First-principles data

* ordered Mg0.625Zn0.375 (Cmmm): HSE06 density of states within about 0.2 eV of the Fermi level 0.293 states/eV per atom
* Co3PdGe4 (C2/m): HSE06 volume 13.6 Å³ per atom
* SrAl2SnO6 (P-3m1): MACE-MPA-0+D3(BJ) (machine-learned potential) elastic constant C44 91.19 GPa, Poisson's ratio (Hill average) 0.358
* MnPtBi2O8 (Cmmm): r2SCAN density of states within about 0.4 eV of the Fermi level 0.268 states/eV per atom, spin polarisation near the Fermi level 2.17 %, largest spin moment on one atom 2.985 μB
* NbVCo6 (P-6m2): r2SCAN energy of formation 0.02 eV per atom
* MoSn3S2Se6 (P3m1): r²SCAN+rVV10 energy of formation -0.42 eV per atom
* C23H25NO4 (P-1): r²SCAN+D3(BJ) (remark: without LO-TO splitting) top optical phonon 3294 cm⁻¹
* Sr10N4SeS3 (P1), -3% biaxial strain in the (010) plane: AM05 mean electron mass 0.28 electron masses